First-principles data

Formula; Symmetry; System; Method; Total energy with respect to the face-centered cubic phase [meV per atom]
4H-Au; P63/mmc; started as P63/mmc; EAM (force field); 4.78
bcc Cu; -; -; MEAM (force field); 81.35
hcp Pb; -; started as C2/m; MEAM (force field); 2.83